First-principles data

According to LAK on r²SCAN geometries, an In atom (bonded to 5 O at 2.06 to 2.30 Å) in amorphous In-Zn oxide (In:Zn = 1:3) (defect-free, quenched sample 5) (remark: such values missed their lab check, which had only other elements; a learned potential made the glass) has a ¹¹⁵In quadrupole coupling C_Q (eQV_zz/h) of -256 MHz.

According to HSE06 on r²SCAN geometries, an O atom (bonded to 3 Ga; 3.03 Å from the defect) at an O vacancy with one H 2.3 Å away (charge -1; as H on metal; the missing O was bonded to 1 In and 3 Ga; the metals nearest to the vacant site are Ga at 1.6 Å, Ga at 1.7 Å, Ga at 2.3 Å, In at 2.7 Å and Ga at 3.3 Å) in amorphous indium gallium oxide with an atomic In:Ga ratio of 1:2 (remark: such values missed their lab check; a learned potential made the glass; metals trap two of the electrons, and in HSE06 such forms are almost never as stable as charge +1) has a ¹⁷O QCC (C_Q) of 5.40 MHz.

At the DFT-r2SCAN level, the surface vacancy V_W on Si/W-terminated WSi$_{2}$(103) (C11b structure) (ideal cut) (remark: not checked against measurements; a lower path may exist; may not be converged with the cell's size; uses lower magnetic states in which it wasn't relaxed; this ideal face wouldn't be stable in equilibrium) shows a harmonic TST attempt frequency for the [010] hop of 5.4 THz and a size of the imaginary frequency along the reaction coordinate at the transition state, migration along [010] of 2.1 THz.

At the binary-encounter-Bethe (BEB) theory on Hartree-Fock orbitals with an ωB97M-V threshold level, gaseous ZnPh2 (name: diphenylzinc) (remark: this method missed its lab check) shows a total electron ionization (EI) cross-section maximum of 27.9 Å².

At the rev-vdW-DF2 level, the band of the C-O stretch of CO bonded to Ni (one mode per cell) at the reacting site after the step Ni(CO)4 → Ni(CO)3* + CO* on clean Rh(111) surface (1.0 nm² cell) (remark: such values missed their lab check in r2SCAN+rVV10; the product may have lower forms) shows a band position (harmonic approximation) of 2087 cm⁻¹.

At the r²SCAN + T-matrix level, N$_{O}$ in rutile GeO$_{2}$ (charge -1) (remark: not checked against measurements; the defect's scattering is probably a little low; a charged defect's resonance can depend on the cell's size) shows a first (lowest) phonon-scattering resonance frequency, from phase shifts, whether sharp or broad of 6.3 THz.

At the r²SCAN+rVV10 level, one He atom in SnO$_{2}$ in the amorphous state (at one cell's lowest site, centred 1.52 Å from the nearest atom of the undisturbed glass, closest contact He to O 2.33 Å) (remark: not checked against measurements; a learned potential made the glass; bonds of the glass change) shows an insertion energy (from the gas phase, negative when bound) of 0.35 eV and a solution-energy zero-point correction ΔE$_{ZPE}$ of 0.06 eV.

According to rev-vdW-DF2, the reaction Co(CH3C(CH2)CH3)(tmeda)Cl* → Co(tmeda)Cl* + CH3C(CH2)CH3* on Al/Co-terminated CoAl(110) (tmeda: tetramethylethylenediamine) has a TS Co···C distance (bond cleavage) of 2.68 Å, a ν$_{imag}$ of the transition state (magnitude, slab frozen) of 117 cm⁻¹, a net Bader charge of the adsorbate at the transition state of -0.80 e and a change in forward activation energy on including zero-point energy of 0.02 eV.

According to HSE06-D3(BJ)//r²SCAN+rVV10 with a ωB97M-V cluster correction, the reaction N-H* + Al(OMe)3 → N-Al(OMe)2* + MeOH (first ligand exchange) on NH$_{2}$/NH-terminated β-Si$_{3}$N$_{4}$(0001) (6.0 and 6.0 nm⁻², respectively) (1.50 nm² cell) (remark: r2SCAN+rVV10 missed its lab check on barriers; a higher saddle may lie on the way; a lower path may exist) has a transition-state energy above the adsorbed reactants of 1.65 eV, an energy of the activated complex with the isolated reactants taken as zero of -0.45 eV and a transition-state energy relative to the adsorbed products of 0.83 eV.

According to DFT-HSE06, Cu$_{Mg}$ in MgO (net spin 2 μB at charge +1 and 1 μB at charge 0) has a (+1/0) level relative to the valence band maximum of 1.39 eV and a (+1/0) level's depth below the conduction band minimum of 5.15 eV.

According to BEEF-vdW on rescaled rev-vdW-DF2 geometries, subsurface interstitial B under the Co/Si-terminated CoSi2(110) surface (1.2 B atoms/nm², most stable site 2.15 to 4.3 Å deep) (remark: the same calculation in rev-vdW-DF2 missed its lab check on pure metals) has a formation energy of absorbed B from gas-phase BH$_{3}$ with 3/2 H$_{2}$(g) as by-product (negative means exothermic) of 0.68 eV and an E − E(B on surface) of 0.75 eV.

At the PBEsol on r²SCAN geometries level, migration of the Cr interstitial in MoP (P$\bar{6}$m2) (remark: not checked against measurements) shows an E$_{m}$ along [001] of 1.09 eV, a migration barrier in all three dimensions of 1.79 eV and a transition-state solution energy of Cr, highest saddle, vs. elemental bulk Cr of 5.88 eV.

According to rev-vdW-DF2, Rh(PF3)2 adsorbed on Si-terminated MnP-type RhSi(011) (axes b < a < c) precovered with 12.6 Si per nm² (1.58 nm² cell) (remark: this method missed its lab check on clean surfaces; the search may have missed a lower arrangement of the layer) has a formation energy relative to Rh(s), HF(g), PH$_{3}$(g) and H$_{2}$(g) of -5.53 eV and a change in adsorbate binding energy from the clean surface (positive = weakened, negative = strengthened) of 0.19 eV.

At the CCSD(T)//ωB97X-D3(BJ) level, the gas-phase dissociative electron attachment e⁻ + Mo(NtBu)(NH2) → Mo(NtBu) + NH2⁻ (remark: not checked against measurements; a ground state's spin is unsure; spin-contaminated) shows a thermochemical reaction threshold ΔE(0 K) of 3.21 eV.

At the PBEsol + Landauer transport level, C at the Σ3 (112)[1-10] symmetric tilt grain boundary in fcc Ir (interstitial, 1.38 solute atoms per nm²) (remark: the same calculation in r2SCAN missed its lab check on pure metals' clean boundaries; may not be converged) shows a solute-induced increase in specific grain boundary resistance of -0.023 fΩ m², a specific resistance of 0.540 fΩ m², an average electron reflection coefficient of 52.1 % and a Landauer conductance divided by cross-sectional area of 0.9646 ×10¹⁵ S/m².

At the r²SCAN on HSE06 geometries level, Ca on Al's site next to N on O's site in α-Al2O3 (R-3c) (charge -1, spin 1/2, about C1 symmetry, nucleus: O with 4 Al at 1.85 to 1.97 Å, 2.63 Å from the atom with the most spin) shows a ¹⁷O quadrupolar coupling constant C$_{Q}$ of 2.11 MHz and a spin-up minus spin-down electron count in the atom's Voronoi cell of 0.025 electrons.

At the PBEsol on r²SCAN geometries level, an added Co atom in a-MgAl$_{2}$O$_{4}$ (charge +2, Fermi level at mid-gap, mean over cells' lowest sites) (remark: not checked against measurements; a learned potential made the glass) shows a solution energy with bulk cobalt as the reference state of 2.55 eV and a solution energy relative to a free Co atom of -3.27 eV.

According to DD-r²SCAN, S on As's site in CuAu-I ordered InGaAs2 (P-4m2) (an ordered alloy, in its lowest form at each charge) (remark: not checked against measurements) has a lowest principal elastic dipole moment at charge +1 and E$_{F}$ = E$_{v}$ (positive sign: defect expands the lattice) of -2.5 eV, an intermediate principal value of the elastic dipole tensor (positive = expansive) for charge state +1, Fermi level at the VBM of -0.3 eV and a largest elastic dipole eigenvalue at charge +1, Fermi energy at the valence-band maximum (positive if the lattice expands) of 0.8 eV.

At the HISS level, an O vacancy in the interfacial region of orthorhombic HfO$_{2}$(100) on amorphous Al$_{2}$O$_{3}$ (3.9 Å into the amorphous Al2O3 from interface 2, at a site bonded to 3 Al) (remark: one site in one model; a metastable level in HSE06; a nearby site is lower; a lower state of another sort isn't counted; includes a wider rearrangement of the stack; not converged with the cell's size; a lower structure may be missing; the same calculation in HSE06 missed its lab check) shows an E$_{t}$ − E$_{V}$ (+2/+1, o-HfO$_{2}$) of 5.41 eV.

According to B3LYP-D4/C-PCM with 12 explicit outer waters, [Hf(C$_{2}$H$_{3}$O$_{2}$)$_{2}$(OH)$_{3}$(H$_{2}$O)]- in aqueous media (pentagonal bipyramidal, singlet, ligand bound by 3 carboxyl O; ligand, in any protonation state: acetate) has an average distance from hafnium to the coordinated carboxyl oxygen of 2.276 Å, an average hafnium–hydroxide bond distance of 2.062 Å, a mean Hf–O(H2O) bond length of 2.322 Å, a no. of H-bonds donated to outer H₂O of 3 and a hydrogen-bond number N$_{HB}$ (donor: outer waters, acceptor: solute) of 8.

According to HSE06-D3(BJ) on r²SCAN+rVV10 geometries, 1L MgCl$_{2}$ on 1L SnS$_{2}$ in parallel orientation with AbC BcA registry (sites lettered from the bottom, anions in capitals, strained to a common lattice) (remark: not checked against measurements; sensitive to the layer spacing, which this method didn't relax) has a relative stacking energy (AbC AbC taken as zero) of 1.53 meV per unit cell.

According to binary-encounter-Bethe (BEB) theory on Hartree-Fock orbitals with an ωB97M-V threshold, gaseous ClF2 (name: chlorine difluoride) (remark: this method missed its lab check) has a total electron ionization (EI) cross-section maximum of 4.70 Å².

According to DFT (LDA), wurtzite ZnS with Cd on 16.7% of the cation sites (stress-free, one quasi-random Zn40Cd8S48 cell, single domain) (remark: not checked against measurements) has an elastic stiffness constant C$_{11}$ of 127 GPa, an elastic stiffness constant C$_{12}$ of 64 GPa, an elastic stiffness constant C$_{13}$ of 52 GPa, an elastic stiffness constant C$_{33}$ of 150 GPa and an elastic stiffness constant C$_{44}$ of 27 GPa.

According to HISS, Au$_{Zr}$ in monoclinic ZrO$_{2}$ (P2$_{1}$/c) (net spin 0 μB at charge +1 and 1 μB at charge 0) (remark: one charge is never the lowest (negative U); the carrier changes its orbital on the way; one vibration describes it poorly; the host also self-traps holes; such barriers missed their lab check, and real ones can be far lower) has a classical activation energy for hole capture at charge 0, from the CC diagram of 0.35 eV.